| formula | space group | system | method | remark | result |
|---|---|---|---|---|---|
| HfTiNi2 | R-3m | (11-20) surface plane, 4.1 Å film | DFT-HSE06 | - | electron work function 3.6 eV |
| wurtzite magnesium telluride | - | Mg-site W, 1 in 36 | SCAN+rVV10 | - | total spin moment m_s of the cell 4 μB; largest local spin magnetic moment μ_spin 2.628 μB |
| RbNa2SbO4 | I-42m | (100) surface plane, 11.9 Å film | DFT-HSE06 | - | calculated band gap 4.2 eV |
| CoIn2 | Fddd | (100) surface plane, 7.7 Å film | HISS | - | near-Fermi-level density of states (DOS, window half-width ≈ 0.2 eV) 0.271 states/eV per atom; largest local spin magnetic moment μ_spin 1.892 μB |
| In3Ga3STe5 | Cm | - | SOGGA | doubtful: it includes the strain energy of another functional's geometry | E_f -0.3 eV atom⁻¹ |
| FeCoPd4 | P4/mmm | - | DFT-PBEsol | - | total magnetic moment per atom 1.1 μ_B/atom |
| HfPd2In | P4/mmm | neutral In antisite on the Pd site, 32-atom cell | WC | - | near-Fermi-level density of states (DOS, window half-width ≈ 0.4 eV) 0.444 states/eV per atom |
| HfSnS2Te2 | P-3m1 | neutral H interstitial defect, 24-atom cell, from the pure elements | MACE-MPA-0 (machine-learned potential) | doubtful: it includes the strain energy of another functional's geometry | energy of formation 0.3 eV |
| BaMgZn2Ga2 | P-3m1 | (11-20) surface plane, 4.4 Å film | rev-vdW-DF2 | doubtful | electron work function 3.9 eV |
| Hf5Mn4Fe | P4/mmm | - | SevenNet-0 (machine-learned potential) | - | E_f -0.2 eV atom⁻¹ |
| MgZr6N | P-1 | neutral native Zr interstitial, 24-atom cell, from the pure elements | DFT-HSE06 | doubtful: it includes the strain energy of another functional's geometry | energy of formation 2.5 eV |
| YScSe2 | P-3m1 | - | r²SCAN+SOC | - | mean atomic volume 22 Å³ per atom |
| La2BiSbO8 | I-4 | - | DFT-PBEsol | - | m_h* (harmonic average over directions) 3.291 m_0 |
| VAu | P4/nmm | neutral Au antisite on the vanadium site, 32-atom cell, V-rich | DFT-r2SCAN | - | energy of formation 0.3 eV |
| Ti3CrN4 | Pmmm | - | DFT-HSE06 | - | largest local spin magnetic moment μ_spin 2.354 μB |
| CoAl3 | P63/mmc | (0001) surface plane, 15.0 Å film | DFT-HSE06 | - | near-Fermi-level density of states (DOS, window half-width ≈ 0.2 eV) 0.420 states/eV per atom |
| Zr8CN7 | P4/mmm | neutral N vacancy (site 1 of 4), 32-atom cell, from the pure elements | DFT-PBEsol | - | energy of formation 3.6 eV |
| NiTeO2 | R-3m | O-site N, 1 in 16 | DFT-r2SCAN | - | near-Fermi-level density of states (DOS, window half-width ≈ 0.4 eV) 0.280 states/eV per atom; spin polarization near the Fermi level -22.47 %; largest local spin magnetic moment μ_spin 1.635 μB |
| Y6In2NO | Fm-3m | N-site S, 25% S | vdW-DF | - | near-Fermi-level density of states (DOS, window half-width ≈ 0.4 eV) 0.507 states/eV per atom |
| pyrite-type GeN2 | Pa-3 | (001) surface plane, 4.7 Å film | DFT (LDA) | - | calculated min. direct gap 1.710 eV |
| HfCr3Zn2N2 | Cm | - | DFT-r2SCAN | - | D_calc 8.131 g/cm^3; mean nearest-neighbour (NN) spacing 2.191 Å; a 27.01 Å; b 2.979 Å; cell parameter along the c axis 5.097 Å; angle β between the conventional lattice vectors a and c 100.7 ° |
| tin monotelluride | Pnma | Sn-site Al, 1 in 16 | r²SCAN+rVV10 | - | substitutional energy 0.6 eV |
| GaInAs2 | Pmc21 | (110) surface plane, 7.2 Å film | DFT-r2SCAN | - | electron affinity 3.9 eV |
| La4GaSb | C2/c | neutral La antisite on the Sb site, 24-atom cell, from the pure elements | DFT-r2SCAN | - | energy of formation 3.5 eV |